{"compound": "DyAl3B4O12", "space_group": "R32", "method": "TASK", "largest spin moment on one atom [μB]": 4.800}
{"compound": "Pd5Rh (110) surface", "space_group": "P4/mmm, no. 123", "system": "3.9 Å thin film", "method": "HSE06", "remark": "doubtful: it includes the strain energy of another functional's geometry", "surface energy [J/m2]": 1.65}
{"compound": "Sb2TiZr", "space_group": "P21, no. 4", "system": "neutral Va_Zr defect, calculated in a cell of 32 atoms", "method": "PBEsol", "density of states within about 0.4 eV of the Fermi level [states/eV per atom]": 0.637}
{"compound": "protactinium tetrachloride (PaCl4)", "system": "(001) film, thickness t ≈ 8 Å", "method": "SCAN+rVV10", "largest spin moment on one atom [μB]": 1.128}
{"compound": "InAu2Sb", "space_group": "Pmmn", "system": "(100) surface, 8.8 Å film", "method": "PBEsol", "mean distance to the nearest neighbour [Å]": 2.753, "distance between the film's outermost nuclei [Å]": 6.608, "shortest distance between two atoms [Å]": 2.698}
{"compound": "TaNi", "space_group": "P4/nmm", "method": "optB86b-vdW", "calculated band gap [eV]": 0.00}
{"compound": "TaTe3", "space_group": "P21/m, no. 11", "system": "neutral Ta_i defect, calculated in a cell of 32 atoms", "method": "LDA", "calculated gap between filled and empty levels [eV]": 0.000}
{"compound": "F4Ge3SiSr4", "space_group": "Pm, no. 6", "method": "PET-MAD-S 1.6+D3(BJ) (machine-learned potential)", "volume [Å³/atom]": 20.3}
{"compound": "GeHfO8Si2", "space_group": "Cmm2, no. 35", "method": "HSE06", "lattice constant a [Å]": 6.111, "lattice constant b [Å]": 6.323, "lattice constant c [Å]": 5.771}
{"compound": "Cu2GeMgSe4 (100) surface", "space_group": "I-42m, no. 121", "system": "11.4 Å thin film", "method": "HSE06", "ionization potential [eV]": 6.51}
{"compound": "CN3Nb2Ti2", "space_group": "C2/m, no. 12", "system": "O_N defect (next to 3 Nb and 3 Ti), with 16.7% oxygen", "method": "vdW-DF2", "density of states within about 0.4 eV of the Fermi level [states/eV per atom]": 0.375}
{"compound": "H4La2Te", "space_group": "R-3m, no. 166", "method": "MACE-MPA-0 (machine-learned potential)", "elastic constant C44 [GPa]": 25.77, "Poisson's ratio (Hill average)": 0.231}
{"compound": "Nb2Cu", "space_group": "I4/mcm", "system": "(100) surface, 12.5 Å film", "method": "r²SCAN+SOC", "density of states within about 0.2 eV of the Fermi level [states/eV per atom]": 1.001}
{"compound": "AgAuC4N4", "space_group": "P2/c, no. 13", "system": "Zn_Ag defect, 1 out of 4", "method": "HSE06", "calculated widest gap near the Fermi level [eV]": 3.177, "calculated gap between filled and empty levels [eV]": 0.000}
{"compound": "Ga2Mg3Pd3 (001) surface", "space_group": "Cmcm, no. 63", "system": "13.1 Å thin film", "method": "PBEsol", "density of states within about 0.2 eV of the Fermi level [states/eV per atom]": 0.355}
{"compound": "CrPt5", "space_group": "Cm, no. 8", "method": "PET-OMat-S (machine-learned potential)", "bulk modulus [GPa]": 199}